Calculated properties

ordered In$_{0.875}$Al$_{0.125}$As (F-43m), (110) surface plane, outermost layer In$_{3}$AlAs$_{4}$, subsurface As, from the bulk band edges by r2SCAN+rVV10 -> ionisation energy 5.17 eV
InSiTe (R-3m), Se$_{\mathrm{Te}}$, at the allowed chemical potentials that minimize its formation energy by r2SCAN+rVV10 with HSE06 band edges (remark: Its formation energy is below zero at every Fermi level, so either the crystal takes up this defect in bulk, or a competing phase that would limit it isn't listed) -> defect formation energy at the valence band maximum (q = 0) -0.17 eV
SrZn(CO$_{3}$)$_{2}$ (R-3), (01-12) surface plane, outermost layer half a layer of O, subsurface C, O, half a layer of O and SrZn, from the bulk band edges by r2SCAN -> ionisation energy 7.15 eV
Ba2Si3O8 (P21/c), Al on Si's site, site 4e at 0.47 0.68 0.31 by r2SCAN with HSE06 band edges -> emission linewidth at room temperature for electron capture by the 0 charge state 0.73 eV
RuB$_{2}$ (ruthenium diboride) (Pmmn), (010) surface plane, outermost layer Ru, subsurface B by r2SCAN -> vacuum work function 4.32 eV
ordered GeTe$_{0.75}$Se$_{0.25}$ (R3m), V$_{\mathrm{Ge}}$, 9b lattice site, (x, y, z) = (0.16, 0.84, 0.33), growth limit where this defect forms most easily by r2SCAN+rVV10 with HSE06 band edges (remark: Its formation energy is below zero at every Fermi level, so either the crystal takes up this defect in bulk, or a competing phase that would limit it isn't listed) -> defect formation energy at the valence band maximum (q = 0) -0.52 eV, defect formation energy at the valence band maximum (q = -1) -0.52 eV, defect formation energy at the valence band maximum (q = -2) -0.52 eV
CdIn4As4Se (R3m), F on Se's site, in the growth that favours it most by r2SCAN+rVV10 with HSE06 band edges (remark: further charges may be stable) -> defect formation energy at the valence band maximum (q = +1) 0.65 eV, defect formation energy at the valence band maximum (q = -1) 1.94 eV
WOBr4 (I4), O vacancy by HSE06 (remark: further charges may be stable) -> trap level E$_{t}$ − E$_{v}$ (2+/+) 1.21 eV, trap depth E$_{c}$ − E$_{t}$ (2+/+) 0.59 eV
YBiSe$_{3}$ (P2$_{1}$/m), Bi$_{\mathrm{i}}$, at the allowed chemical potentials that minimize its formation energy by r2SCAN+rVV10 with HSE06 band edges -> defect formation energy at the valence band maximum (q = +3) -2.29 eV, defect formation energy at the valence band maximum (q = +1) 0.33 eV
IrO$_{3}$ (iridium(VI) oxide) (R-3c), (10-11) surface plane, outermost layer half a layer of O, subsurface O and Ir by r2SCAN -> direction-averaged surface stress (tensile positive) -0.9 N/m
MgSb$_{2}$F$_{12}$ (magnesium hexafluoroantimonate) (P-1), Mg$_{\mathrm{i}}$ diffusion, ion charge: 2, path: the easiest by r2SCAN+rVV10 on a learned potential's paths -> E$_{mig}$ 1.99 eV
C6H6Cl2FeN2S2 (C2/c), (001) surface, ending in S over H, from the bulk band edges by HSE06 -> electron affinity χ 1.87 eV
Mg$_{2}$HgTe$_{3}$ (Cc), Li$_{\mathrm{Hg}}$ by r2SCAN+rVV10 with HSE06 band edges -> trap level E$_{t}$ − E$_{v}$ (0/-) 0.08 eV, trap depth E$_{c}$ − E$_{t}$ (0/-) 2.00 eV
NbCoIrZn (F-43m), (100) surface plane, outermost layer half a layer of CoIr, subsurface NbZn by r2SCAN -> local magnetic moment of the topmost Co atoms 1.66 μ_B
Sr6Y2Al4O15 (C2), N on O's site, site 2a at 0 0.5 0 by r2SCAN with HSE06 band edges -> emission linewidth at room temperature for electron capture by the 0 charge state 0.73 eV
Sr$_{5}$Rh$_{14}$B$_{10}$ (Fmmm), (010) surface plane, outermost layer 5 B, subsurface 10 Rh by r2SCAN -> vacuum work function 5.31 eV
Al$_{3}$O$_{3}$(PO$_{4}$) (R3m), (11-20) surface plane, outermost layer AlO, subsurface O, from the bulk band edges by r2SCAN -> ionisation energy 8.15 eV
wurtzite ZnO (P63mc), Al on Zn's site next to Ga on Zn's site by HSE06 -> M$_{tot}$ (q = +2) 0 μ_B
Rb$_{2}$Cd(SeO$_{3}$)$_{2}$ (R-3m), H$_{\mathrm{i}}$ by DD-RSH-CAM -> trap level E$_{t}$ − E$_{v}$ (+/-) 4.74 eV, trap depth E$_{c}$ − E$_{t}$ (+/-) 2.76 eV
tungstenite (tungsten(IV) sulfide) (P6$_{3}$/mmc), Ru$_{\mathrm{i}}$ by r2SCAN+rVV10 with HSE06 band edges -> PL band width W(300 K) for hole capture by the -1 state 0.20 eV
YAuAl3 (I4mm), (101) surface, ending in Y over Al by r2SCAN -> vacuum work function 2.83 eV
NiPtIrO$_{6}$ (P-31c), (10-12) surface plane, outermost layer 2 O, subsurface 2 O and PtIr by r2SCAN -> direction-averaged surface stress (tensile positive) 1.5 N/m
Cu2CdSnTe2S2 (I-42m), random alloy by r2SCAN+rVV10 -> cell volume per atom 25.0 A^3/atom
beta-manganese(IV) oxide, (100) surface plane, outermost layer O, subsurface Mn, from the bulk band edges by r2SCAN+U -> ionisation energy 7.77 eV
Hf$_{2}$GaC (P6$_{3}$/mmc), neutral V$_{\mathrm{Hf}}$, hafnium-rich environment by r2SCAN -> formation energy without structural relaxation 6.13 eV
LaSb$_{5}$O$_{12}$ (R-3m), (10-14) surface plane, outermost layer half a layer of Sb, subsurface SbO, from the bulk band edges by HSE06 -> electron affinity χ 2.67 eV
zinc blende cadmium monosulfide (F-43m), Mo$_{\mathrm{i}}$ by r2SCAN with HSE06 band edges (remark: further charges may be stable) -> trap level E$_{t}$ − E$_{v}$ (2+/+) 1.45 eV, trap depth E$_{c}$ − E$_{t}$ (2+/+) 0.66 eV
SrCa$_{2}$O$_{3}$ (P-3m1) by r2SCAN -> Ca–O nearest-neighbor distance 2.43 angstrom, Sr–O nearest-neighbor distance 2.53 angstrom
Sr$_{2}$O(CN$_{2}$) (R-3m), Si$_{\mathrm{N}}$ by r2SCAN with HSE06 band edges -> trap level E$_{t}$ − E$_{v}$ (0/-) 2.61 eV, trap depth E$_{c}$ − E$_{t}$ (0/-) 2.31 eV
YScIr$_{2}$ (P4/mmm), (100) surface plane, outermost layer half a layer of YSc, subsurface 2 Ir by r2SCAN -> surface formation energy 2.22 J/m2
Y$_{3}$Mg$_{2}$Ir$_{2}$PtZn (Amm2), (010) surface plane, outermost layer Y, subsurface Ir by r2SCAN -> surface formation energy 1.31 J/m2
ScInCl$_{6}$ (C2) by r2SCAN+rVV10 -> exfoliation energy per unit area 10.8 meV/Å^2, exfoliation energy per atom 48 meV per atom, ionisation energy I of the free-standing layer 8.55 eV, monolayer electron affinity χ 4.49 eV